monoclinic HfSnS2Se2 [P2/m], nanosheet, thickness of 2 layers by r2SCAN+rVV10 -> CBM depth below vacuum 6.3 eV